According to DFT (PBEsol), fcc-Cu(111)/rs-TaN(111)/fcc-Cu(111) with an Ta-terminated, 15-atomic-layer TaN film (bottom-to-top order, 13:9:13 commensurate interface supercell (surface cells per layer), max. strain 1.5%, layer-to-layer twist of close-packed rows 14°, then 14°, top electrode twinned with respect to the bottom one) (remark: the same calculation in r2SCAN missed its lab check; an idealized interface) has an adhesion energy per unit area at the upper Cu/TaN interface of 4.31 J/m².
According to r2SCAN+rVV10, monoclinic (P21/c) HfO2 with La on 3.12% of the cation sites and F on 1.56% of the anion sites (stress-free, one quasi-random Hf31LaO63F cell) has a crystal density of 10.034 g/cm^3 and an effective polar phonon wavenumber of 339 cm^-1.
According to rev-vdW-DF2 on r2SCAN+rVV10 geometries, one NH3 molecule in hydrogenated amorphous silicon nitride (a-SiN:H, 20 at.% H, Si$_{44}$N$_{62}$H$_{26}$ supercell) (guest in the most stable position of one cell, its centre 0.93 Å from the nearest atom of the empty glass, nearest guest–host pair N–H at 1.89 Å) (remark: not checked against measurements; the glass is a bond-switching model; for the intact gas, which may also react with the glass; counted from a lower form of the glass) has an E$_{sol}$ (vs. free gas, < 0 if bound) of -0.55 eV.
At the HSE06 hybrid DFT level, a cobalt atom occupying a hafnium lattice site in ordered Hf$_{0.5}$Zr$_{0.5}$O$_{2}$ (Pc) (net magnetization 3 μB (q = -2), 2 μB (q = -3)) (remark: from an extrapolated curve; such values missed their lab check) shows a reorganisation energy λ for q = -3, starting at the q = -2 equilibrium geometry of 0.94 eV and a S (q = -3, from the q = -2 geometry) of 40.